At the r²SCAN level, Eu3PbO in Pm-3m shows a shear modulus of 38.6 GPa and a Young's modulus of 93 GPa.
According to r²SCAN, tetragonal Ga4AuRh5 in P4/mmm has a magnetic moment of 0.00 μB/atom.